With r2SCAN+rVV10, we obtain for MgTeO3·6H2O (R3) a calculated direct band gap deformation potential ∂Eg,dir/∂ln V of 0.37 eV and a bulk modulus B of 34.6 GPa.
Calculations on CaGd2O4 (Pnma) with r2SCAN yield a calculated direct band gap deformation potential ∂Eg,dir/∂ln V of 2.95 eV, a d(log moment)/d(log volume) of 0.00 and a bulk modulus B of 88.8 GPa.
With r2SCAN, we obtain for Ba(BrO3)2 (C2/c) a calculated direct band gap deformation potential ∂Eg,dir/∂ln V of 0.97 eV and a bulk modulus B of 17.6 GPa.
With r2SCAN, we obtain for Y(CN2)F (P2_1/m) a calculated direct band gap deformation potential ∂Eg,dir/∂ln V of 1.85 eV and a bulk modulus B of 74.2 GPa.